Computed values

r²SCAN on r²SCAN+rVV10 geometries run on Ru(0001) with 1 ML of H in fcc sites, surface Ru atom (bonded to 3 H and 9 Ru; level with the surface's top heavy atom; one of 16 alike) finished: Bader charge on Ru in the ground state = 0.18 e, Bader charge of Ru with the core hole (hole charge included) = -0.14 e
r²SCAN on r²SCAN+rVV10 geometries run on clean (110)-oriented RuAl surface, surface Ru atom (bonded to H, 6 Al and 4 Ru; level with the adsorbate-free surface's top heavy atom) beside reacted HCOOH (split into CHO2 (on Al and Ru) and H (on Ru)), areal coverage of 1.00 per square nanometer (remark: other products may be lower) finished: Bader charge on Ru in the ground state = -1.63 e, Bader charge of Ru with the core hole (hole charge included) = -1.49 e
r²SCAN+rVV10 run on single Ru atom on suspended single-layer 1H-MoTe2 with one V_Te in the top face, relaxed adsorption configuration, approached from below finished: q_Bader(Ru) = -0.10 e, local magnetic moment on the Ru atom from Hirshfeld partitioning = 1.28 μB, net spin moment = 2 μB, shortest ruthenium–tellurium distance = 2.49 Å, shortest ruthenium–molybdenum distance = 2.75 Å
r²SCAN on r²SCAN+rVV10 geometries run on β-Si3N4(0001) with 6.0 NH2 and 6.0 NH per nm², Ru atom (in C8H8O2Ru; bonded to 6 C, and to N of the surface) of the adsorbed product of the step Ru(chd)(CO)3 → Ru(chd)(CO)2* + CO (chd = 1,3-cyclohexadiene), coverage 0.67 per nm² (remark: the product may have lower forms) finished: Bader charge on Ru in the ground state = 0.77 e, Bader charge of Ru with the core hole (hole charge included) = 0.43 e, gain in QTAIM electron population of the adsorbate due to the core hole (exaggerates the charge transfer) = 0.15
r2SCAN run on Ru_Ta substitutional defect in amorphous TaN, mean across local environments, one per site (remark: a learned potential made the glass) finished: q_Bader(Ru) = 0.45 e, Bader volume of Ru = 14.5 Å^3, magnetic moment on Ru = 0.0 μB, NN distance around Ru = 2.08 Å
r2SCAN run on Rh [Fm-3m, No. 225], substitutional Ru on the Rh site at the maximum of the generalized stacking fault energy (GSFE) curve for 1/6[11-2] slip on the (111) plane finished: ruthenium Bader net charge at the nearest site to the fault plane = 0.23 e, d_min(Ru–X) at the site nearest the fault plane, X = any neighboring atom = 2.629 Å, QTAIM charge of Ru at a site remote from the fault = 0.24 e, nearest-neighbor distance of Ru far from the fault = 2.673 Å, relaxation volume at a bulk-like site far from the fault plane = -0.3 Å^3
r2SCAN run on excess Ru atom in non-crystalline Ta3N5, +2 charge state, average over supercells (remark: a learned potential made the glass) finished: atoms-in-molecules charge of Ru in the pre-migration state = 0.96 e, M_tot (initial state of migration) = 0 μB, first-neighbor distance of Ru at the starting point of the migration path = 1.99 Å, elastic strain energy of the glass network at the start of migration = 1.44 eV